{"formula": "GaAlN2", "sg": "P4/mmm", "case": "+0.8% biaxial strain in the (001) plane", "xc": "WC", "average volume per atom [A^3/atom]": 9.0}